DFT results

- (110) facet of NiAl, Al/Ni-terminated, with adsorbed NO, surface cell area 0.94 nm²: r2SCAN+rVV10//rev-vdW-DF2 (remark: not checked against measurements) average adsorption energy per adsorbate at a coverage of 1.1 nm⁻² (negative if bound) -2.14 eV, average adsorption energy per adsorbate at a coverage of 2.1 nm⁻² (negative if bound) -2.05 eV, average adsorption energy per adsorbate at a coverage of 4.3 nm⁻² (negative if bound) -1.96 eV, average adsorption energy per adsorbate at a coverage of 5.3 nm⁻² (negative if bound) -1.86 eV, average adsorption energy per adsorbate at a coverage of 13.8 nm⁻² (negative if bound) -1.42 eV, average adsorption energy per adsorbate at a coverage of 14.9 nm⁻² (negative if bound) -1.33 eV
- reaction Ru(dmbd)(CO)3* + O* → Ru(CH3C(CH)C(CH2)CH3)(CO)3* + OH* on Ru(0001) precovered with 5.0 O per nm², 1.59 nm² cell, dmbd: 2,3-dimethylbutadiene: harmonic transition-state theory on optB88-vdW//rev-vdW-DF2 (remark: the same calculation in rev-vdW-DF2 missed its lab check on clean surfaces' barriers; may be too fast, as any rise to the separated fragments isn't counted) base-10 logarithm of the per-site forward rate constant in s⁻¹ at 200 °C and unit coverages 0.1, base-10 logarithm of the per-site forward rate constant in s⁻¹ at 300 °C and unit coverages 2.5, base-10 logarithm of the per-site forward rate constant in s⁻¹ at 400 °C and unit coverages 4.2
- O-site F dopant in low-density a-InGaZnO4 (5.53 g/cc), site: O, original coordination: 2 Ga (1.81, 1.90 Å) + 1 In (2.14 Å), Fermi level: CBM, reference states: ½F2 and ½O2: r2SCAN meta-GGA (remark: a learned potential made the glass; not checked against measurements; one site in one model) charged-state formation energy (q = +1) -1.38 eV
- gaseous HfH2, name: hafnium dihydride: ωB97M-V//ωB97X-D3(BJ) (remark: spin-contaminated) Hf(5d) character of the hole left by vertical ionisation 50 %, Hf(6s) character of the hole left by vertical ionisation 40 %, fraction of the vertically ionized orbital outside the occupied free-atom shells 8 %, rms radius of the hole orbital for vertical ionization 1.7 Å
- β-Ga2O3 (C2/m, no. 12), C_{i}, total spin moment of 0 μB in the +4 charge state and 1 μB in the +3 charge state: HSE06 hybrid DFT (remark: one charge is never the lowest (negative U)) mass-weighted atomic displacement between the relaxed +4 and +3 charge states 2.93 amu^½ Å, largest shift in atomic position between the relaxed +4 and +3 charge states 0.24 Å
- gas-phase dissociative electron attachment e⁻ + Co(allyl) → Co⁻ + allyl: CCSD(T)//ωB97X-D3(BJ) (remark: not checked against measurements) minimum energy thermochemically required for the reaction at 0 K 1.10 eV
- a-SiO2 (4.1 OH/nm²), WF6 adsorbed on a full inhibitor layer of acetic acid (bound by AcOH + OH* → C2H3O2* + H2O; 3.4 per nm²), 1.45 nm² supercell: ωB97M-V//r2SCAN+rVV10 (remark: not checked against measurements; one patch of a glass that a learned potential made; the slab has a lower form) ΔE_ads for the molecularly adsorbed state (negative = stable) -0.43 eV
- SiGe (F-43m) with Sn on 1.56% of the Si sites (3.7×10²⁰ cm⁻³), ordered alloy, periodic array of neutral dopants, at the undoped r2SCAN lattice, no spin-orbit coupling: LAK on r2SCAN geometries (remark: not checked against measurements) conduction band velocity normalized to the undoped band's at the level one electron per dopant would reach (corrected for the dopant array's band folding) 1, unfolded conduction-band spectral weight at the Fermi level expected for one electron per dopant 99 %, relative Sn weight in conduction-band states at the one-electron-per-dopant filling level 0.8 %, fraction of the conduction band on the replaced host atom prior to doping, at the filling level for one electron per dopant 0.7 %